DFT results

clean aluminum (111) surface, reaction MoCl4* → MoCl3* + Cl* (further dissociation; following MoCl5 → MoCl4* + Cl*; the grafted Mo is bonded to four Al of the surface), surface cell area 1.10 nm² by r²SCAN+rVV10 (remark: not checked against measurements; other bonds change too) -> energy change of the reaction 0.75 eV
Si–O scission in Si(OH)3-OH by NH3(aq), associative pathway, 3 additional explicit waters, etchant concentration 1 mol/L by B3LYP-D4/C-PCM (remark: this method missed its lab check) -> ΔG at 25 °C from the lower to the upper of the two points defining the ωB97M-V barrier 106.1 kJ/mol
Si2N2O (Cmc21), B on Si's site next to interstitial H, charge +1, spin 1/2, about C1 symmetry, nucleus: Si with 1 O at 1.61 Å and 3 N at 1.70 to 1.82 Å, 1.82 Å from the atom with the most spin by DD-PBE0 on HSE06 geometries -> spin density integrated over the atom's Voronoi cell -0.003 electrons
adlayer of cymene on Ru(10-11), 1.59 nm² cell, cymene: p-cymene by rev-vdW-DF2 (remark: not checked against measurements; at best metastable in rev-vdW-DF2; a forced packing, past saturation) -> average adsorption energy per adsorbate at a coverage of 3.2 nm⁻² (negative if bound) -0.27 eV, average adsorption energy per adsorbate at a coverage of 3.8 nm⁻² (negative if bound) 0.98 eV
amorphous Al2O3 surface with an OH density of 7.2 nm⁻², reaction GaCl3 → GaCl2* + Cl*, 1.11 nm² surface unit cell by optB88-vdW//r²SCAN+rVV10 (remark: r2SCAN+rVV10 missed its lab check on barriers; a higher saddle may lie on the way; one patch of a glass that a learned potential made; other bonds change too; the slab has a lower form) -> apparent activation energy relative to the separated reactants -1.65 eV
gaseous 2,4-dimethyl-1,3-pentadiene (Hdmpd), C atom (bonded to 3 C; the lower in binding energy of 2 such), in the isolated-molecule limit by HSE06 ΔSCF on r²SCAN+rVV10 geometries -> C 1s BE (vs. E_vac, one-point calibration to experiment) 290.28 eV, ΔEB(C 1s) relative to C bound to 4 H in CH4(g) -0.56 eV
the gas-phase ion-pair formation e⁻ + OsBr2 → OsBr⁺ + Br⁻ + e⁻ by ωB97M-V//ωB97X-D3(BJ) (remark: not checked against measurements) -> thermodynamic threshold energy at 0 K 8.80 eV
SiO2/Si0.75Ge0.25(110) strained to Si, Si dangling bond (backed by three Si, a centre of the Pb family) near the interface, 0.7 Å into the Si0.75Ge0.25 from interface 2, total charge +1, reaction: Si-H + H on an anion → bare Si + H2 by r2SCAN (remark: one path at one site in one model; the H2 is bound to the site; the same calculation in HSE06 missed its lab check) -> Ea,fwd 0.45 eV, reverse barrier 0.12 eV, reaction energy ΔEr (EFS − EIS) 0.33 eV
bare β-Si3N4(0001), surface Si atom (bonded to 3 N; 0.5 Å below the surface's top heavy atom; one of 9 alike) by r²SCAN+rVV10 (remark: the surface is metastable, as it has a lower form) -> minimum bond distance r_min(Si–N) 1.60 Å, maximum bond distance r_max(Si–N) 1.74 Å
O vacancy near where SiO2 meets the (11-20) face of 4H-SiC, at a depth of 2.0 Å in amorphous SiO2 from interface 1, 2-fold coordinated by Si by HSE06 (remark: one site in one model; this method missed its lab check; includes rebonding) -> ΔQ (+2/0) 13.3 amu^½ Å
dimerized Si0.5Ge0.5(100)-(2×1) with all dimer atoms singly capped by hydrogen, etch step (*Ge)(*GeH)(*Si)SiF + HF(g) + H2O(g) → (*GeH)(*Si)SiF2 + *GeH + H2O(g) (HF breaking the Si-Ge back bond, with H2O as the proton's relay), attack on the 2.39 Å bond of Si, initial distances to F, Si, Ge and Ge of 1.61, 2.36, 2.39 and 2.46 Å respectively, 1.22 nm² slab cell by r²SCAN+rVV10 (remark: its k-points omit Γ, so the gap may be too wide; one random arrangement of the alloy) -> energy of the highest occupied state of the initial slab, referenced to vacuum -5.23 eV, lowest unoccupied level of the slab relative to the vacuum level before reaction -3.60 eV, top of the slab's occupied states relative to vacuum at the end of the step, with any evolved gas removed -5.38 eV, E_LUMO of the reacted slab (E_vac = 0, any gas product removed) -3.61 eV
SiCl4 adsorbed on AlN(0001) with OH on 3/4 of the top Al atoms and H2O on the remaining 1/4, adsorbed without dissociation, 1.00/nm² by RPBE-D3//r²SCAN+rVV10 (remark: not checked against measurements; partly dissociated, with a bond stretched by over 18%; the slab has an unscreened polarization field; the surface is metastable, as it has a lower form; a bond of the surface opens) -> adsorbate binding energy Eb (more negative = stronger binding) -0.18 eV
α-quartz GeO2 (P3121), vacancy of O next to a vacancy of O, charge -1, spin 1/2, about C2 symmetry, nucleus: Ge with 2 O at 1.83 Å, with the most spin by r²SCAN on HSE06 geometries -> ⁷³Ge quadrupolar coupling constant 36.6 MHz, spin density integrated over the atom's Voronoi cell 0.227 electrons
unsupported (100) nanosheet comprising 8 cationic layers of t-Hf0.5Zr0.5O2 (P42/nmc), indexed on a 3.6 × 3.6 × 5.2 Å cell, Hf and Zr in alternate planes, in-plane lattice relaxed, with areas as cut, bare by r²SCAN+rVV10 (remark: not checked against measurements; the film left that phase as it relaxed, and what it became depends on the search) -> distance between cation planes 1 and 2, counting inward from the surface (average of top and bottom faces) 1.095 Å, distance between cation planes 2 and 3, counting inward from the surface (average of top and bottom faces) 2.603 Å, distance between cation planes 3 and 4, counting inward from the surface (average of top and bottom faces) 1.221 Å, distance between cation planes 4 and 5, counting inward from the surface (average of top and bottom faces) 2.534 Å
oxygen–molybdenum neutral-atom pair in isolation, CM-frame energies, classical scattering off the repulsive wall of the lowest electronic state found by scalar-relativistic MP2 (remark: not checked against measurements) -> σMT(E = 100 eV) 2.49 Å², σMT(E = 300 eV) 1.56 Å², σMT(E = 1000 eV) 0.796 Å²
α-quartz SiO2, point defect Ag_i, charge 0, spin 1/2, about C2 symmetry, nucleus: O with 2 Si at 1.61 Å, 3.38 Å from the atom with the most spin, mean of 2 alike by DD-PBE0 on HSE06 geometries (remark: this charge is never the stable one) -> Fermi contact hyperfine coupling a_iso of ¹⁷O -8.22 MHz, oxygen-17 anisotropic hyperfine constant b, defined by A∥ = a + 2b -0.86 MHz, eQV_zz/h at the ¹⁷O nucleus -5.51 MHz, spin density integrated over the atom's Voronoi cell 0.013 electrons